Calculated properties

tetragonal strontium tungstate in P4/nbm, oxygen interstitial (O$_{i}$) / r²SCAN with HSE06 band edges (remark: further charges may be stable) / (+1/+2) charge transition level above the VBM: 0.41 eV / (+1/+2) charge transition level below the CBM: 4.93 eV / (0/+1) charge transition level above the VBM: 1.28 eV / (0/+1) charge transition level below the CBM: 4.06 eV / (-2/0) charge transition level above the VBM: 2.70 eV / (-2/0) charge transition level below the CBM: 2.64 eV
Sc2Mo3O12 in Pbcn, C on O's site, site 8d at 0.17 0.36 0.2 / r²SCAN with HSE06 band edges (remark: further charges may be stable) / (+1/+2) charge transition level above the VBM: 3.34 eV / (+1/+2) charge transition level below the CBM: 1.80 eV / (0/+1) charge transition level above the VBM: 3.39 eV / (0/+1) charge transition level below the CBM: 1.76 eV / (-1/0) charge transition level above the VBM: 3.66 eV / (-1/0) charge transition level below the CBM: 1.48 eV
Ba5Ta4O15 in P-3m1, interstitial O / DD-RSH-CAM (remark: further charges may be stable) / (-2/0) charge transition level above the VBM: 4.36 eV / (-2/0) charge transition level below the CBM: 1.27 eV
orthorhombic lanthanum scandate in Pnma, zirconium substitutional on lanthanum (Zr$_{La}$) / r²SCAN with HSE06 band edges / (0/+1) charge transition level above the VBM: 5.00 eV / (0/+1) charge transition level below the CBM: 0.85 eV / (-1/0) charge transition level above the VBM: 5.40 eV / (-1/0) charge transition level below the CBM: 0.45 eV
orthorhombic CdGaON in Pca2$_1$, lithium substitutional on cadmium (Li$_{Cd}$) / hybrid DFT (HSE06) / (-1/0) charge transition level above the VBM: 0.84 eV / (-1/0) charge transition level below the CBM: 0.81 eV
GeS2 in P42/nmc, S vacancy / r²SCAN+rVV10 with HSE06 band edges / (-1/0) charge transition level above the VBM: 1.57 eV / (-1/0) charge transition level below the CBM: 0.69 eV
Al2AsP in P-4m2, As vacancy / hybrid DFT (HSE06) (remark: further charges may be stable) / (+1/+3) charge transition level above the VBM: 0.31 eV / (+1/+3) charge transition level below the CBM: 1.60 eV / (-1/+1) charge transition level above the VBM: 1.33 eV / (-1/+1) charge transition level below the CBM: 0.58 eV
triclinic strontium germanate in P$\bar{1}$, chlorine substitutional on oxygen (Cl$_{O}$), lattice site 2i, frac. coords [0.42, 0.1, 0.84] / hybrid DFT (HSE06) / (-1/+1) charge transition level above the VBM: 3.95 eV / (-1/+1) charge transition level below the CBM: 1.30 eV
alpha-copper indium diselenide, indium antisite on the copper site (In$_{Cu}$) / r²SCAN with HSE06 band edges (remark: further charges may be stable) / (+1/+2) charge transition level above the VBM: 0.74 eV / (+1/+2) charge transition level below the CBM: 0.02 eV / (0/+1) charge transition level above the VBM: 0.75 eV / (0/+1) charge transition level below the CBM: 0.01 eV
monoclinic beryllium diphosphide in C2/c, selenium substitutional on phosphorus (Se$_{P}$), Wyckoff position 8f (0.17, 0.06, 0.92) / hybrid DFT (HSE06) (remark: further charges may be stable) / (0/+1) charge transition level above the VBM: 1.12 eV / (0/+1) charge transition level below the CBM: 0.43 eV
AlGeP in P3m1, Se on P's site, site 1b at 1/3 2/3 0.08 / DD-RSH-CAM (remark: further charges may be stable) / (0/+1) charge transition level above the VBM: 1.28 eV / (0/+1) charge transition level below the CBM: 0.04 eV
orthorhombic MgGeN2 in Pna21, Ge on N's site, site 4a at 0.1 0.14 0.41 / r²SCAN with HSE06 band edges (remark: further charges may be stable) / (+1/+2) charge transition level above the VBM: 1.03 eV / (+1/+2) charge transition level below the CBM: 3.11 eV / (0/+1) charge transition level above the VBM: 1.53 eV / (0/+1) charge transition level below the CBM: 2.61 eV / (-1/0) charge transition level above the VBM: 2.84 eV / (-1/0) charge transition level below the CBM: 1.30 eV